wurtzite zinc monoxide, Te at the O position, 1/24 substitution
functional: DFT (r2SCAN)
lattice constant a: 3.273 Å
lattice constant c: 5.286 Å
mean distance from the doped site to its 4 nearest neighbours: 2.489 Å
change in volume per atom: 3.813 %

hexagonal PdEuP (11-20) (P63/mmc), film thickness 8.2 Å
functional: DFT (PBEsol)
mean distance to the nearest neighbour: 2.552 Å
distance between the film's outermost nuclei: 6.186 Å
shortest distance between two atoms: 2.329 Å

monoclinic HfLi2Na2O4 (001) (C2/m), film thickness 18.4 Å
functional: vdW-DF2
electron affinity: 1.29 eV

trigonal In2Pd4Ti3 (0001) (P-3m1), film thickness 8.5 Å
functional: DFT (PBEsol)
remark: doubtful
largest spin moment on one atom: 0.000 μB

tetragonal TlCdZnAgS4 (I-4)
functional: MACE-MPA-0 (machine-learned potential)
formation energy: -0.43 eV/atom

monoclinic SnSi9 (Cm), Al at the Si position (site 4 of 5), 1/45 substitution
functional: BEEF-vdW
remark: doubtful: it includes the strain energy of another functional's geometry
substitution energy: 0.57 eV

Cu2ZnSnS4 (Pmn21), V substituting for Sn, 1 in 4
functional: DFT (PBEsol)
net spin moment of the cell: 1 μB
largest spin moment on one atom: 1.001 μB

rhombohedral AcCsTe2 (R-3m)
functional: HISS+SOC
electron effective mass: 0.46 m_e

cubic Na2KSb (Fm-3m)
functional: MS0
volume: 28.3 Å³/atom

MoTaSe4, Cl at the Se position (next to 3 Ta) in a sheet, 1/24 substitution
functional: DFT-LDA
remark: doubtful: it includes the strain energy of another functional's geometry
substitution energy: -1.04 eV

Sr2Pt3Sn (R-3m), neutral Pt interstitial, 24-atom cell
functional: DFT-LDA
density of states within about 0.4 eV of the Fermi level: 0.436 states/eV per atom

orthorhombic cadmium monosulfide (010) (Pmmn), film thickness 6.4 Å
functional: SevenNet-0 (machine-learned potential)
surface energy: 0.24 J/m2

moncheite (platinum ditelluride), Re at the Pt position, 1/9 substitution
functional: DFT (PBEsol)
lattice constant a: 4.032 Å
lattice constant c: 5.179 Å
mean distance from the doped site to its 6 nearest neighbours: 2.641 Å
change in volume per atom: -0.081 %

Cs2HgF6 (Fm-3m), (110) surface, 6.4 Å film
functional: hybrid DFT (HSE06)
remark: doubtful
electron affinity: 7.52 eV

trigonal GaNiTlF6 (11-20) (P312), film thickness 10.4 Å
functional: DFT (r2SCAN)
electron affinity: 4.20 eV

trigonal AlGa7N5As3 (P3m1), Pb at the Ga position (next to 1 N), 1/14 substitution
functional: PET-OMAD-S (machine-learned potential)
substitution energy: 3.12 eV

SrCaPb (Pnma), Ga substituting for Pb, 1 in 8
functional: DFT (r2SCAN)
substitution energy: 1.41 eV

orthorhombic Rb2P3 (Fmmm), neutral P vacancy (site 2 of 2), P-rich environment, 30 atoms per supercell
functional: DFT-LDA
remark: doubtful: it includes the strain energy of another functional's geometry
formation energy: 1.84 eV

tetragonal Co2CaB2N (I4/mmm), Se at the N position, 1/5 substitution
functional: optB86b-vdW
density of states within about 0.4 eV of the Fermi level: 0.694 states/eV per atom
spin polarisation near the Fermi level: -6.62 %
net spin moment of the cell: 0.508 μB
largest spin moment on one atom: 0.125 μB

trigonal In4N3P (P3m1), neutral N vacancy (site 3 of 3), 32 atoms/cell
functional: hybrid DFT (HSE06)
density of states within about 0.4 eV of the Fermi level: 0.123 states/eV per atom

triclinic Zn2Cd4S5Te (P1), Sb at the S position (site 5 of 5), 1/10 substitution
functional: HLE16
remark: doubtful
computed widest gap near the Fermi level: 0.822 eV

tetragonal AlInP2 (P-4m2)
functional: DFT (r2SCAN)
lattice constant a: 4.014 Å
lattice constant c: 5.688 Å

MnAl3 (P42/mnm), (100) surface, 6.2 Å film
functional: DFT (PBEsol)
work function: 4.07 eV

trigonal GaIn2NSb2 (11-20) (P3m1), film thickness 6.2 Å
functional: DFT (PBEsol)
surface energy: 0.35 J/m2

tetragonal Pd14MnMg (P4/mmm), neutral Pd vacancy (site 2 of 5), 32 atoms/cell
functional: DFT (r2SCAN)
density of states within about 0.4 eV of the Fermi level: 0.985 states/eV per atom
spin polarisation near the Fermi level: -15.90 %
net spin moment of the cell: 15.19 μB
largest spin moment on one atom: 4.278 μB

tetragonal Al5PdRh4 (P4/mmm)
functional: DFT (r2SCAN)
lattice constant a: 2.952 Å
lattice constant c: 15.41 Å
density: 8.074 g/cm³
mean distance to the nearest neighbour: 2.585 Å
shortest distance between two atoms: 2.571 Å

tetragonal ZnCd3S4 (P-4m2)
functional: hybrid DFT (HSE06)
computed widest gap near the Fermi level: 2.275 eV
computed gap between filled and empty levels: 2.275 eV

cubic TiS2 (Fd-3m)
functional: PBE0
remark: doubtful
computed widest gap near the Fermi level: 0.703 eV
expt.: TiS2 (C6 (CdI2 type), P-3m1): optical gap 0.7 eV (298 K, near-stoichiometric, slightly Ti-rich)

infinite-layer CuSrO2, Ga at the Cu position, 1/8 substitution
functional: DFT (PBEsol)
density of states within about 0.4 eV of the Fermi level: 0.156 states/eV per atom

orthorhombic Rh2B (001) (Pnnm), film thickness 7.9 Å
functional: HISS+SOC
work function: 5.06 eV

trigonal Al3CuNi (P3m1), neutral antisite Cu on the Ni sublattice, 30 atoms/cell
functional: DFT (PBEsol)
density of states within about 0.4 eV of the Fermi level: 0.213 states/eV per atom

trigonal potassium hexachloroniobate(IV) (P-3m1), (10-10) slab, film thickness 11.9 Å
functional: hybrid DFT (HSE06)
computed band gap: 0.00 eV